Computed values

Calculations on Ag diffusion via vacancies in MoC [P-6m2] (substitutional on the C site, paired with a C vacancy, chemical potentials limited by the elemental phases or spontaneous vacancy formation, competing compounds neglected) with r2SCAN (remark: this method missed its lab check; an upper bound; diffusion in real samples may be far faster) yield an activation energy for diffusion including vacancy formation in the molybdenum-rich limit of 3.88 eV and an activation energy for diffusion including vacancy formation in the carbon-rich limit of 4.31 eV.